compound, space group, method, remark, result
Ag2HgSI2, "Cmc2_1, No. 36", r2SCAN meta-GGA, -, shear modulus 6 GPa; Young's modulus 17 GPa
MgV3O7, "Pnma, No. 62", Boltzmann equation in the hybrid HSE06, -, "share of the lattice thermal conductivity that is tunnelling between modes at 300 K by the Boltzmann equation in HSE06 23.22 %; mean width of the phonons, as a share of their frequency, at 300 K by the Boltzmann equation in HSE06 4.17 %"
YCu2Si2, "I4/mmm, No. 139", r2SCAN meta-GGA, -, width of the hyperbolic range of photon energy 0.00 eV; chroma C* 5; lightness L* 75; redness a* 5; yellowness b* 0.0; least plasma energy over polarisations 4.97 eV
Ba3Ge2N2, "P2_1/m, No. 11", r2SCAN+rVV10, -, formation energy -0.8 eV per atom
Y2O2(O2), "C2/m, No. 12", HSE06 hybrid DFT, -, calculated least direct gap 5.91 eV; calculated band gap with spin-orbit coupling 5.74 eV
powellite (CaMoO4), -, a fit to the RPA's screening (on r2SCAN's bands), -, inverse range of the screening 1.42 Å⁻¹
ordered Mg0.75Zn0.25S, "P-43m, No. 215", HSE06 hybrid DFT, -, calculated least direct gap 4.08 eV; density 2.51 g/cm³; energy above competing phases 25 meV/atom
ordered CuAlSe1.5S0.5, "C2, No. 5", a fit to the RPA's screening (on r2SCAN's bands), -, inverse range of the screening 1.24 Å⁻¹
Fe2Pd5, "C2/c, No. 15", "Meep, on r2SCAN", -, wire-grid extinction ratio at 248 nm 19.8 dB; wire-grid transmittance at 248 nm 45 %
Dy3GaO6, Cmc21, HSE06 hybrid DFT, 4f levels left out, calculated least direct gap 5.47 eV; calculated band gap with spin-orbit coupling 5.32 eV
SrGe(BO3)2, "R-3, No. 148", HSE06 hybrid DFT, -, calculated band gap 6.5 eV
Cu3TaTe2Se2, "Cmm2, No. 35", HSE06 hybrid DFT, -, calculated least direct gap 2.37 eV
BaZnSiO4, "P6_3, No. 173", r2SCAN+rVV10, -, volume 15 Å³ per atom
ZnAl, "R-3m, No. 166", r2SCAN meta-GGA, -, "phonon-limited resistivity at 300 K along the best direction in r2SCAN, with any correction for spin-orbit coupling 3.76 μΩ cm"
Y4ThN5, I4/m, r2SCAN with the coupling to phonons, -, Sommerfeld coefficient γ in r2SCAN 4.56 mJ/(mol K²)
karrooite (MgTi2O5), "Cmcm, No. 63", "AMSET without the carriers' screening of phonons (r2SCAN's bands fitted to HSE06's, with spin-orbit coupling)", -, share of polar phonons in the pure crystal's scattering of holes at 300 K 93 %; ratio of the best axis's peak power factor with holes at 300 K by AMSET to the worst axis's at that doping 2.4; peak power factor with holes at 300 K by AMSET along the best axis 23.1 μW/(cm K²); conductivity with 10¹⁹ holes per cm³ at 300 K by AMSET 33 S/cm; mobility with 10¹⁹ holes per cm³ at 300 K by AMSET 21 cm²/(V s)